First-principles data

Formula	Symmetry	Case	Theory	Result
MgO	Fm3̄m	point defect Au_Mg, charge +1, spin 1, about Oh symmetry	r2SCAN on HSE06 geometries	combined contribution of all gold atoms to the net spin magnetisation 0.89 electrons; combined contribution of all magnesium atoms to the net spin magnetisation 0.02 electrons; combined contribution of all oxygen atoms to the net spin magnetisation 1.09 electrons
c-Si	-	interstitial vanadium atom next to substitutional Au, Q = +2, S = 1, pseudo-C2v symmetry	PBEsol on HSE06 geometries	combined contribution of all gold atoms to the net spin magnetisation -0.04 electrons; combined contribution of all silicon atoms to the net spin magnetisation 0.74 electrons; combined contribution of all vanadium atoms to the net spin magnetisation 1.30 electrons